At the r²SCAN level, Cu$_3$AsTe$_2$Se$_2$ in C2, #5 shows a density of 5.902 g/cm³, a mean distance to the nearest neighbour of 2.437 Å, a lattice constant a of 12.79 Å, a lattice constant b of 5.775 Å, a lattice constant c of 5.778 Å and a β of the conventional cell of 116.5 °. At the PBEsol level, FeS in P6$_3$/mmc, #194 shows a density of 6.244 g/cm³, a mean distance to the nearest neighbour of 2.272 Å, a lattice constant a of 3.283 Å, a lattice constant c of 5.008 Å and a mean distance from the Fe site to its 6 nearest neighbours of 2.272 Å. Measurements on FeS (troilite, P-62c) find a density of 4.83 g/cm³ (at STP). At the r²SCAN level, TiAgAl$_5$ in P4/mmm, #123 shows a density of 4.078 g/cm³, a mean distance to the nearest neighbour of 2.693 Å, a lattice constant a of 3.966 Å, a lattice constant c of 7.525 Å and a mean distance from the Ag site to its 8 nearest neighbours of 2.649 Å. At the r²SCAN level, NaLiMgTe$_2$ in P3m1, #156 shows a density of 3.658 g/cm³, a mean distance to the nearest neighbour of 2.854 Å, a lattice constant a of 4.605 Å, a lattice constant c of 7.649 Å and a mean distance from the Te site to its first shell of neighbours of 2.984 Å. According to r²SCAN, LaTi2PdIr in I4mm has a density of 8.668 g/cm³, a mean distance to the nearest neighbour of 2.699 Å, a lattice constant a of 4.373 Å, a lattice constant c of 10.69 Å and a mean distance from the Ir site to its 5 nearest neighbours of 2.549 Å. At the r²SCAN level, CsInS2 in R-3m shows a density of 4.777 g/cm³, a mean distance to the nearest neighbour of 2.875 Å, a lattice constant a of 3.959 Å, a lattice constant c of 23.96 Å and a mean distance from the Cs site to its 6 nearest neighbours of 3.454 Å. At the r²SCAN level, BaLi2AgZn in I4mm shows a density of 4.274 g/cm³, a mean distance to the nearest neighbour of 2.928 Å, a lattice constant a of 4.484 Å, a lattice constant c of 12.54 Å and a mean distance from the Li site to its 4 nearest neighbours of 2.844 Å. At the r²SCAN level, half-Heusler HfPtGe (+3.6% uniaxial strain parallel to [001]) shows a density of 12.70 g/cm³, a mean distance to the nearest neighbour of 2.668 Å, a shortest distance from Pt to its first shell of neighbours of 2.668 Å, a longest distance from Pt to its first shell of neighbours of 2.668 Å and a mean transverse strain of -1.280 %. According to r²SCAN, BiInO$_3$ in R3c, #161 has a density of 8.509 g/cm³, a mean distance to the nearest neighbour of 2.159 Å, a lattice constant a of 5.865 Å, a lattice constant c of 14.62 Å and a mean distance from the In site to its 6 nearest neighbours of 2.191 Å. At the r²SCAN level, ZrNi$_4$Sn in F$\bar{4}$3m, #216 shows a density of 9.124 g/cm³, a mean distance to the nearest neighbour of 2.564 Å, a lattice constant a of 6.866 Å and a mean distance from the Sn site to its 16 nearest neighbours of 2.879 Å. At the PBEsol level, Zr$_3$In in Pmmm, #47 shows a density of 7.417 g/cm³, a mean distance to the nearest neighbour of 3.074 Å, a lattice constant a of 3.238 Å, a lattice constant b of 4.066 Å, a lattice constant c of 6.607 Å and a mean distance from the In site to its 12 nearest neighbours of 3.136 Å. According to r²SCAN, Rb$_2$Au$_2$Se$_3$S in Amm2, #38 has a density of 5.925 g/cm³, a mean distance to the nearest neighbour of 2.712 Å, a lattice constant a of 3.675 Å, a lattice constant b of 11.17 Å, a lattice constant c of 11.38 Å and a mean distance from S to its 2 nearest neighbours of 2.398 Å. At the r²SCAN level, SrHfAu$_2$Ga$_2$ in P$\bar{6}$m2, #187 shows a density of 10.33 g/cm³, a mean distance to the nearest neighbour of 2.772 Å, a lattice constant a of 4.456 Å, a lattice constant c of 7.470 Å and a mean distance from the Sr site to its 14 nearest neighbours of 3.483 Å. At the r2SCAN+D3(BJ) level, TaReS$_3$Te in P3m1, #156 shows a density of 8.316 g/cm³, a mean distance to the nearest neighbour of 2.476 Å, a lattice constant a of 3.316 Å, a lattice constant c of 12.39 Å and a mean distance from the Re site to its 6 nearest neighbours of 2.548 Å. According to r²SCAN, Ag$_2$GeTe$_2$S in Cmc2$_1$, #36 has a density of 5.699 g/cm³, a mean distance to the nearest neighbour of 2.471 Å, a lattice constant a of 13.21 Å, a lattice constant b of 7.403 Å, a lattice constant c of 6.861 Å and a mean distance from S to its nearest neighbour of 2.317 Å. According to rVV10, V4Se4Br3Cl in Cm has a density of 4.756 g/cm³, a mean distance to the nearest neighbour of 2.506 Å, a lattice constant a of 12.20 Å, a lattice constant b of 7.330 Å, a lattice constant c of 8.680 Å and a β of the conventional cell of 134.3 °. According to rVV10, I$_8$BrCl$_3$ in P1, #1 has a density of 4.399 g/cm³, a mean distance to the nearest neighbour of 2.715 Å, a lattice constant a of 5.179 Å, a lattice constant b of 6.971 Å, a lattice constant c of 12.84 Å and a mean distance from Br to its 2 nearest neighbours of 2.767 Å. According to r²SCAN, LiRh$_2$Al in Fm$\bar{3}$m, #225 has a density of 7.872 g/cm³, a mean distance to the nearest neighbour of 2.542 Å, a lattice constant a of 5.870 Å and a mean distance from the Li site to its 8 nearest neighbours of 2.542 Å. According to r²SCAN, MnRh$_2$Ga in Fm$\bar{3}$m, #225 (-0.75% uniaxial strain parallel to [001]) has a density of 10.08 g/cm³, a mean distance to the nearest neighbour of 2.605 Å, a shortest distance from Mn to its first shell of neighbours of 2.605 Å, a longest distance from Mn to its first shell of neighbours of 2.605 Å and a mean transverse strain of 0.259 %. At the r²SCAN level, Y$_2$InGaSe in Cm, #8 shows a density of 6.050 g/cm³, a mean distance to the nearest neighbour of 2.814 Å, a mean distance from Ga to its 3 nearest neighbours of 2.601 Å and a mean distance from In to its 3 nearest neighbours of 2.601 Å. At the r²SCAN level, Pb5S3Te2 in I-4m2 shows a density of 6.390 g/cm³, a mean distance to the nearest neighbour of 2.938 Å, a lattice constant a of 5.353 Å, a lattice constant c of 25.17 Å and a mean distance from the Pb site to its 4 nearest neighbours of 2.972 Å. According to r²SCAN, CuAl$_2$PSe$_2$ in I$\bar{4}$m2, #119 has a density of 3.994 g/cm³, a mean distance to the nearest neighbour of 2.389 Å, a lattice constant a of 3.899 Å, a lattice constant c of 16.77 Å and a mean distance from the Al site to its 4 nearest neighbours of 2.395 Å. According to PBEsol, Ti$_2$Mo$_3$WC$_3$ in P3m1, #156 has a density of 9.063 g/cm³, a mean distance to the nearest neighbour of 2.101 Å, a lattice constant a of 3.011 Å, a lattice constant c of 14.09 Å and a mean distance from the Mo site to its 3 nearest neighbours of 2.099 Å. According to r²SCAN, LaCaNi$_4$In$_2$ in P$\bar{6}$m2, #187 has a density of 6.711 g/cm³, a mean distance to the nearest neighbour of 2.607 Å, a lattice constant a of 4.403 Å, a lattice constant c of 9.481 Å and a mean distance from the Ca site to its 14 nearest neighbours of 3.263 Å. At the r2SCAN+D3(BJ) level, AuNCO in Cmcm, #63 shows a density of 6.505 g/cm³, a mean distance to the nearest neighbour of 1.404 Å, a lattice constant a of 3.229 Å, a lattice constant c of 5.588 Å and a mean distance from the Au site to its 2 nearest neighbours of 2.051 Å. At the PBEsol level, LuScSe$_2$ in R$\bar{3}$m, #166 shows a density of 7.640 g/cm³, a mean distance to the nearest neighbour of 2.724 Å, a lattice constant a of 3.876 Å, a lattice constant c of 18.94 Å and a mean distance from the Lu site to its 6 nearest neighbours of 2.768 Å. At the r²SCAN level, LuO2 in P-1 shows a density of 9.163 g/cm³, a mean distance to the nearest neighbour of 1.994 Å, a lattice constant a of 3.642 Å, a lattice constant b of 5.489 Å, a lattice constant c of 6.346 Å and a mean distance from the Lu site to its first shell of neighbours of 2.319 Å. According to r²SCAN, Ag$_3$CuAu$_2$Sn$_2$ in Amm2, #38 has a density of 11.61 g/cm³, a mean distance to the nearest neighbour of 2.846 Å, a lattice constant a of 4.692 Å, a lattice constant b of 5.966 Å, a lattice constant c of 10.41 Å and a mean distance from the Au site to its 12 nearest neighbours of 2.958 Å. According to r²SCAN, Nb$_2$NiAl$_8$ in P4/mmm, #123 has a density of 4.495 g/cm³, a mean distance to the nearest neighbour of 2.608 Å, a lattice constant a of 4.017 Å, a lattice constant c of 10.54 Å and a mean distance from the Nb site to its 12 nearest neighbours of 2.824 Å. At the r²SCAN level, YTeO in Cmce shows a density of 6.193 g/cm³, a mean distance to the nearest neighbour of 2.464 Å, a lattice constant a of 13.33 Å, a lattice constant b of 6.135 Å, a lattice constant c of 6.099 Å and a mean distance from the Te site to its first shell of neighbours of 2.792 Å. According to r²SCAN, Mg$_3$BAsO$_3$ in P6$_3$/mmc, #194 has a density of 3.175 g/cm³, a mean distance to the nearest neighbour of 1.826 Å, a lattice constant a of 4.832 Å, a lattice constant c of 10.69 Å and a mean distance from the Mg site to its first shell of neighbours of 2.236 Å. At the r²SCAN level, cubic WC shows a density of 15.64 g/cm³, a mean distance to the nearest neighbour of 2.182 Å, a lattice constant a of 4.365 Å and a mean distance from the W site to its 6 nearest neighbours of 2.182 Å. Experimentally, it has a = 4.252 Å (β, B1 (rock-salt), single-phase cubic). Experimentally, WC (hexagonal, P-6m2) has a density of 15.65 g/cm³ (298 K).